Computed values

Task: estimate the PBEsol result for Zn5Sc3 in Cmmm (remark: without LO-TO splitting).
Answer: highest zone-center phonon frequency 254 cm-1